thiophene adsorbed on hydroxylated monoclinic HfO2(-111), with 2.3 terminal OH and 2.3 bridging OH per nm², coverage 0.76 per nm², intact | ωB97M-V//r2SCAN+rVV10 (remark: not checked against measurements) | adsorption energy, defined as E(adsorbate/surface) − E(surface) − E(free adsorbate) -0.91 eV
HCN_ad → CH_ad + N_ad on PtSi (011) (Si-terminated, axes b < a < c) | harmonic transition-state theory on RPBE//rev-vdW-DF2 (remark: the surface itself rearranges; a much lower path may exist) | log10 kf(200 °C) in s⁻¹ -10.9 | log10 kf(300 °C) in s⁻¹ -6.8 | log10 kf(400 °C) in s⁻¹ -3.9 | log10 of the reaction probability per incident gas molecule at 300 °C -17.3
CHCO adsorbed on Ru(10-11) | r2SCAN+rVV10//rev-vdW-DF2 (remark: the same calculation in rev-vdW-DF2 missed its lab check) | ΔE_form with CH4, H2O and H2 gases as the energy reference 1.87 eV
InP (space group F-43m), interstitial Na at the antiphase boundary on (110), after sliding sideways from the ideal structure, charge +1 | DFT (r2SCAN) | Q_Bader(Na), lowest-energy fault site 0.80 e | nearest-neighbor distance of Na at the most stable fault site 2.742 Å | QTAIM charge of Na at a site remote from the fault 0.80 e | Na nearest-neighbour distance far from the fault plane 2.601 Å
bare TiN(100), reaction [C4H9S]* + Ru(tmm)(CO)3 → [C4H9S]Ru(tmm)(CO)2* + CO (Ru(tmm)(CO)3 = tricarbonyl(trimethylenemethane)ruthenium) at a full inhibitor layer of butanethiol (bound by BuSH → C4H9S* + ½ H2; 5.6 per nm²), 1.78 nm² cell | optB88-vdW//r2SCAN+rVV10 (remark: not checked against measurements; from a constrained structure, not a true saddle; its electronic state is in doubt; the reference layer relaxed to a lower form) | activation energy Ea referenced to the adsorbed state 5.11 eV
hexagonal MoP (0001) (space group P-6m2), isostructural with WC, relaxed (1×1) slab 15.9 Å thick, cleaved at a 1.59 Å layer spacing to give one P face and one Mo face, for the P atom nearest the vacuum on the P face | DFT (r2SCAN) | atomic displacement along the outward surface normal from the bulk-truncated position -0.01 Å | in-plane displacement from the bulk position 0.00 Å | Bader charge -0.39 e | shortest phosphorus-molybdenum distance 2.432 Å
gas-phase dissociation [(AlH3)2]⁺ → AlH3⁺ + AlH3 | ωB97M-V//ωB97X-D3(BJ) (remark: not checked against measurements) | D(0 K) 2.11 eV
gaseous SiF3(OPh), name: trifluoro(phenoxy)silane | ωB97M-V//ωB97X-D3(BJ) (remark: not checked against measurements) | IE_v 9.12 eV | AIE 8.72 eV
NH2/NH-terminated amorphous Si3N4 (4.3 NH2/nm², 4.3 NH/nm²), reaction N-H* + Hf(NMe2)4 → N-Hf(NMe2)3* + HNMe2 (Hf(NMe2)4 = tetrakis(dimethylamido)hafnium) at a full inhibitor layer of 1,2,4-triazole (bound by triazole + NH2* → C2H2N3* + NH3; 3.4 per nm²), cell footprint 1.16 nm² | optB88-vdW//r2SCAN+rVV10 (remark: not checked against measurements; its edge-sharing tetrahedra may be unusually reactive; one patch of a glass that a learned potential made; the slab has a lower form) | reaction energy to the adsorbed products, relative to the separated reactants 0.03 eV | overall reaction energy, separated reactants to separated products -0.47 eV
tungsten segregated at the Ru(0001)∥N-terminated wz-AlN(000-1) coincidence interface, area per solute 0.76 nm², supercell with 4:3 surface cells, rotation angle 30°, in-plane strains in AlN of 0.5% and 0.5% | DFT (r2SCAN) (remark: this method missed its lab check; an idealized interface, with no sites tried inside the AlN) | Rice-Wang strengthening energy per solute atom (positive = strengthening, negative = embrittling), solute remaining on the Ru surface 0.11 eV | segregation-induced change in ideal work of fracture per unit area, solute ending up on the Ru fracture surface 0.02 J/m²
SO2(OH) + F⁻ channel of DEA to gaseous FSO3H, parent molecule: fluorosulfonic acid | CCSD(T)//ωB97X-D3(BJ) (remark: not checked against measurements) | Eth (thermochemical, 0 K) 1.23 eV
bare tungsten(110), reaction MoCp2H2 → MoH(C5H5)2* + H* (MoCp2H2 = bis(cyclopentadienyl)dihydridomolybdenum), cell footprint 1.13 nm² | r2SCAN+rVV10 (remark: this method missed its lab check on barriers) | energy of the transition state with respect to the separated reactants -5.06 eV